DFT results

1. hydroxylated α-Al2O3(0001), with 15.3 bridging OH per nm², band of the bend of OH bonded to two Al (the 3rd highest in wavenumber of 3 such; 2 modes per cell) at the reacting site before the step O-H* + O-HfCl3* → (O)2HfCl2* + HCl (earlier: HfCl4 binds at O-H and loses Cl as HCl), 1.4 nm² cell: r2SCAN+rVV10 (remark: such values missed their lab check in r2SCAN+rVV10; less sure, as it couples to atoms that were held) mean harmonic wavenumber weighted by IR intensity 789 cm⁻¹
2. monoclinic HfO2 [P21/c], Ag_{Hf}, spin magnetic moments of 1 and 0 μB in charge states +2 and +1, respectively, metastable in charge state +1: DD-r2SCAN + one-dimensional multiphonon theory with HSE06 coupling (remark: the host also self-traps holes; from an extrapolated curve; such values missed their lab check badly, and real capture can be far faster) direct MPE hole capture cross section at room temperature (initial charge +1) 1.3e-18 cm²
3. dissociation of SiHOCH(CH2N(CH3)2)(CH3)* into SiOCH(CH2N(CH3)2)(CH3)* and H* on Ni/Si-terminated NiSi(111): optB88-vdW//rev-vdW-DF2 (remark: not checked against measurements; the surface itself rearranges) ΔE of reaction with adsorbates at infinite separation -1.05 eV
4. ordered Hf0.5Zr0.5O2 [Pc], V_{O}, polar orthorhombic phase, Hf and Zr in alternate (001) planes, charge -1, spin 1/2, on the O site with 2 Hf and 2 Zr at a mean 2.19 Å, about C1 symmetry, nucleus: Zr with 6 O at 2.10 to 2.26 Å, 3.33 Å from the atom with the most spin: r2SCAN on HSE06 geometries (remark: not checked against measurements) C_Q(⁹¹Zr) -36.7 MHz
5. interfacial H at coincident Ir(111)/TiN(001), area per solute 1.02 nm², supercell with 16:11 surface cells, rotation angle 4.3°, in-plane strains in TiN of 3.6% and 0.3%: r²SCAN (remark: this method missed its lab check; an idealized interface, with no sites tried inside the TiN) Rice-Wang change in work of separation per solute atom, solute on the TiN fracture surface (negative if embrittling) 0.01 eV, shift in the work of separation per unit interface area due to segregation, for cleavage leaving the solute on TiN 0.00 J m-2
6. the gas-phase reaction Al(CH3CH(CH2)CH3)Br2 → AlHBr2 + CH3C(CH2)CH3: ωB97M(2)//PBE0-D3(BJ) (remark: the same calculation in ωB97M-V missed its lab check) ΔH_r(T = 298 K) 115.1 kJ mol⁻¹
7. the reaction 3 Ir(C2H4)2Cp(g) + 10 SiH3Cl(g) → Ir3Si5(s) + 3 CpH(g) + 5 SiCl2(g) + 6 C2H4(g) + 27/2 H2(g): ωB97M(2) with measured sublimation enthalpies and rev-vdW-DF2's formation energy of the solid (remark: the same calculation in ωB97M-V missed its lab check) reaction enthalpy at 298 K 4.20 eV
8. (3-aminopropyl)triethoxysilane adsorbed on amorphous SiO2 with 2.1 OSiMe3 and 2.1 OH per nm², adsorbed as the whole molecule, 0.69 per square nanometre: r2SCAN+rVV10 (remark: distant slab atoms move, so it may depend on the cell's size; one small patch, and a learned potential made the glass; the surface is metastable, as it has a lower form) slab deformation energy 0.42 eV, adsorbate preparation energy 0.02 eV, interaction energy (E_int) of the distorted fragments, adsorbate and surface -1.72 eV, nonlocal dispersion contribution to the adsorption energy -0.70 eV
9. the reaction hfac* + H2O* → Hhfac* + OH* on Cu(111), Hhfac: hexafluoroacetylacetone (enol), hfac: hexafluoroacetylacetonate: optB88-vdW//rev-vdW-DF2 (remark: not checked against measurements) ΔE of reaction with adsorbates at infinite separation 0.12 eV
10. bare Pt(111), one impact of a neutral 6.8 eV Xe atom, incident at 30° from the normal, on a line that passes 1.00 Å from Pt at the top and 1.90 Å from Pt at the top, slab at 0 K, depths below the host's highest atom, negative above it: r2SCAN molecular dynamics (remark: one trajectory, not a mean) net potential-energy increase ΔE_p after 1.3 fs -0.06 eV, net potential-energy increase ΔE_p after 24 fs -0.10 eV, net potential-energy increase ΔE_p after 44.4 fs -0.10 eV, net potential-energy increase ΔE_p after 64.9 fs 0.20 eV, net potential-energy increase ΔE_p after 86.4 fs 1.37 eV, net potential-energy increase ΔE_p after 107.2 fs 3.84 eV
11. pair of neutral C and Cd atoms in vacuum, lowest state found, classical two-body scattering using the repulsive portion of V(R), COM collision energy: scalar-relativistic Hartree-Fock (remark: not checked against measurements) momentum-transport cross section for collisions at 100 eV 2.63 Å², momentum-transport cross section for collisions at 300 eV 1.51 Å², momentum-transport cross section for collisions at 1000 eV 0.736 Å², momentum-transport cross section for collisions at 3000 eV 0.320 Å²
12. NH2/NH-terminated β-Si3N4(0001) with 6.0 NH2 nm⁻² and 6.0 NH nm⁻², B atom (bonded to 3 F, and to N of the surface) of intact adsorbed BF3, adsorbed at a surface density of 0.67 × 10¹⁴ per cm²: r2SCAN on r2SCAN+rVV10 geometries Bader atomic charge q(B) in the electronic ground state 2.43 e, Bader charge on core-ionised B, counting the hole's positive charge 2.15 e, increase in the adsorbate's Bader electron population with the core hole (an overestimate of the charge transfer) 0.56
13. gas-phase dissociative electron attachment e⁻ + Nb(OEt) → Nb + OEt⁻: r2SCAN-D4//ωB97X-D3(BJ) (remark: not checked against measurements) thermochemical reaction threshold ΔE(0 K) 2.56 eV
14. reaction Mo(EtCp)* → Mo* + (EtCp)* on Mo(110): optB88-vdW//rev-vdW-DF2 (remark: this method puts whole depositions too far uphill) ΔE of reaction with adsorbates at infinite separation -0.08 eV
15. Nb5B6 [Cmmm], r2SCAN structure, axes a < c < b: GGA-PBEsol ballistic conductance per unit area across the (111) plane 0.589 ×10¹⁵ S/m²
16. sinoite (Si2ON2), Cl_{N}: G₀W₀@r2SCAN + r2SCAN relaxation energies (remark: the host's gap may be too narrow; the carriers probably lie mostly on the host's atoms; not converged with the cell's size; not checked against measurements) (2+/0) thermodynamic transition level above the valence band edge 3.25 eV, (0/-) thermodynamic transition level above the valence band edge 4.80 eV, (-/2-) thermodynamic transition level above the valence band edge 5.03 eV
17. InGaZnO4 [P2/m], H_{i}, Ga and Zn ordered in rows, charge +1, C1 but nearly Cs symmetry, local vibrational mode: the 3rd highest of 3, a bend or wag of H across its bond to O: HSE06 at r2SCAN's lattice (remark: may lie within the host's longitudinal optical band) harmonic wavenumber 722 cm⁻¹
18. Sc5Re2C7 [Cmmm], geometry optimized at the r²SCAN level, axis convention c < a < b: r2SCAN + Boltzmann transport with a constant mean free path (remark: this method missed its lab check; a component's sign depends on the scattering that is assumed; so anisotropic that a polycrystal's value can lie far from the mean) ordinary Hall effect (OHE) coefficient in a weak a-axis magnetic field at 295 K (negative for electrons) 6.57 ×10⁻¹⁰ m³/C, 295 K ordinary Hall coeff. (low field, B along b, − for electrons, + for holes) -2.69 ×10⁻¹⁰ m³/C, R_H (ordinary, B → 0, B ∥ c, T = 295 K, negative if electron-like) 14.0 ×10⁻¹⁰ m³/C, low-field ordinary Hall constant at 295 K, averaged over field directions (positive if hole-like) 5.95 ×10⁻¹⁰ m³/C
19. pristine ruthenium (0001) substrate, Al atom (bonded to 2 C and Cl, and to 3 Ru of the surface) of intact adsorbed AlMe2Cl, adsorbed at a surface density of 0.99 × 10¹⁴ per cm²: r2SCAN ΔSCF on r2SCAN+rVV10 geometries (remark: not checked against measurements; at best metastable, as a reacted form is lower) ΔBE(Al 2p3/2) vs. Al bonded to 2 C and Cl in AlMe2Cl(g) (adsorbate-free surface work function added) -2.51 eV, initial-state part of the Al 2p3/2 shift (relative to Al bonded to 2 C and Cl in gaseous AlMe2Cl, after adding the adsorbate-free surface's work function) 0.57 eV, final-state (screening) part of the Al 2p3/2 shift (relative to Al bonded to 2 C and Cl in gaseous AlMe2Cl, after adding the adsorbate-free surface's work function) -3.08 eV
20. hydrolytic cleavage of the silicon–nitrogen bond of the SiCN model compound Si(NH2)3-N(CH3)2 by H2O in an aqueous medium, +3 explicit H2O, pure H2O, associative: ωB97M-V/C-PCM//B3LYP-D4 (remark: this method missed its lab check; ωB97M-V's Si-N barriers are far below those from measured etch rates) largest free energy barrier at 25 °C measured from the reactants or any preceding minimum 65.8 kJ mol⁻¹, log10 k (Eyring, per bond, k in s⁻¹, 25 °C, pure water) 1.3
21. zinc-blende Ge0.5Si0.5, In_{Ge}, ordered approximant, net defect charge -1 e, 1×10²⁶ defects/m³, e-ph scattering omitted: PBEsol (partly with r2SCAN force constants) + T-matrix and Boltzmann transport (remark: the same calculation in r2SCAN missed its lab check on dopants that give free carriers; the real, disordered material conducts heat much less well) average rate of phonon scattering by defects at 0.5 THz 0.0099 ns⁻¹, average rate of phonon scattering by defects at 1 THz 0.21 ns⁻¹, average rate of phonon scattering by defects at 1.5 THz 2.5 ns⁻¹, average rate of phonon scattering by defects at 2 THz 92 ns⁻¹, average rate of phonon scattering by defects at 3 THz 52 ns⁻¹, average rate of phonon scattering by defects at 4 THz 49 ns⁻¹
22. MgAg2In [Fm-3m]: GGA-PBEsol (remark: not checked against measurements; the lattice has imaginary phonons at 295 K in one or more functionals) squared free-carrier (Drude) plasma energy 58.4 eV²
23. N in place of one Ti atom 2.2 Å below the Ti(0001) surface, N relaxes off the site: BEEF-vdW on rescaled rev-vdW-DF2 geometries (remark: the same calculation in rev-vdW-DF2 missed its lab check on pure metals; magnetic, but relaxed without spin; metastable, as a structure with a displaced host atom lies over 1 eV lower) E_form(N_Ti) with respect to NH3(g) − 3/2 H2(g) and solid Ti -0.27 eV, segregation energy E_seg with respect to the same type of site at a depth of 4.5 Å (negative if this site is favoured) -0.04 eV
24. bare C54-TiSi2(001), C atom (bonded to 2 H, C and Al, and to Ti of the surface) of intact adsorbed AlEt3, coverage 0.64 per nm²: PBEsol ΔSCF on r2SCAN+rVV10 geometries (remark: not checked against measurements; the thin slab distorts; the surface is metastable, as it has a lower form) core-level C 1s binding-energy shift (relative to C bonded to 2 H, C and Al in gaseous AlEt3, after adding the adsorbate-free surface's work function) -1.50 eV
25. amorphous indium gallium oxide with an atomic In:Ga ratio of 3:1, O atom (bonded to 3 In and 1 Ga; 2.83 Å from the defect) at interstitial H (charge -1; as H on metal; nearest metals Ga at 1.5 Å, Ga at 3.0 Å, In at 3.0 Å, Ga at 3.1 Å and Ga at 3.2 Å): r²SCAN (remark: not checked against measurements; a learned potential made the glass; usually not the lowest form at this charge; without the cell's charged background, about 0.2 eV higher per unit of positive charge; with the core hole its sign may differ) O 1s binding energy shift in the initial-state approximation, relative to the O mean in the pristine film 0.35 eV, O 1s BE shift (initial state only, same atom, defective minus pristine) -0.08 eV
26. gaseous Ni(iPr-dad)2, 10 Pa in 100 Pa of N2, iPr-dad: 1,4-diisopropyl-1,4-diazabutadiene: unimolecular rate theory on PBE0-D3(BJ) (remark: the same calculation in ωB97M-V missed its lab check on main-group rates; the fastest channel needs a change of spin, so may be far slower; a ground state's spin is unsure) log k upper limit (base 10, k in s⁻¹) for total one-step unimolecular decomposition at 100 °C -11.0, log k upper limit (base 10, k in s⁻¹) for total one-step unimolecular decomposition at 200 °C -4.6, log k upper limit (base 10, k in s⁻¹) for total one-step unimolecular decomposition at 300 °C -0.4, log k upper limit (base 10, k in s⁻¹) for total one-step unimolecular decomposition at 400 °C 2.6, temperature giving an upper bound of 0.01 s⁻¹ on the total first-order rate constant for one-step unimolecular decomposition 260 °C
27. NH3 on Ni-terminated δ-Ni2Si(100), indexed with b < a < c: detailed balance with unit sticking on r2SCAN+rVV10//rev-vdW-DF2 (remark: the same calculation in rev-vdW-DF2 missed its lab check on binding energies) log10(k_des/s⁻¹) at 200 °C 1.6, log10(k_des/s⁻¹) at 300 °C 3.9, log10(k_des/s⁻¹) at 400 °C 5.5
28. surface reaction CO2_ads → CO_ads + O_ads on Rh(111) with 6.0 × 10¹⁴ cm⁻² of preadsorbed O, A = 1.01 nm²: RPBE//rev-vdW-DF2 (remark: the barrier may be too high, as the path starts above the reactants' lowest state) reverse reaction barrier with respect to separately adsorbed products 1.42 eV, transition-state energy relative to the gas-phase reactant 1.94 eV, transition-state energy relative to that on the clean surface, both referenced to the gas phase 0.86 eV
29. Sc-substituted wurtzite GaN (8.33% cation-site substitution), (0001)-oriented film at -2% biaxial strain, single Ga44Sc4N48 special quasirandom structure: GGA-PBEsol (remark: not checked against measurements) lattice constant a 3.146 angstrom, c 5.261 angstrom
30. GeS2 in the amorphous state, reaction Ge-S + H2O → Ge-OH + H-S of one molecule with one Ge-S bond, in the final state of the reaction at Ge in 4-fold S coordination, cleaving a typical 2.22 Å bond to S that linked 2 Ge at an angle of 100°: r2SCAN+rVV10 (remark: a learned potential made the glass) Ge–S distance for the scissile bond (attacked to departing atom) 3.93 angstrom, separation between the Ge under attack and the incoming molecule's O 1.79 angstrom, separation between the incoming molecule's O and the transferred H 1.60 angstrom, r(leaving S···transferred H) 1.38 angstrom
31. zincite (ZnO), Cd_{Zn}: DD-RSH-CAM (remark: a charge may not be stable; a further charge may be stable) q_max (stable charge states) 2 e, lowest stable charge state 0.00 e
32. gaseous Ta(NH2)2, name: diamidotantalum: ωB97M-V//ωB97X-D3(BJ) (remark: a ground state's spin is unsure) cation energy change on optimisation from the neutral molecule's geometry -0.21 eV